Computed values

epitaxial Ir strained to the in-plane lattice of Ta(110) (2 ML coverage) was studied in r2SCAN+rVV10, where its work function equals 5.51 eV, its shortest distance from the first layer to substrate Ta equals 2.63 Å, its Bader charge per atom of the first layer equals -0.50 e, its magnitude of the top layer's Hirshfeld spin moment per atom equals 0.66 μB and its top layer's d-band centre relative to the Fermi level equals -1.88 eV.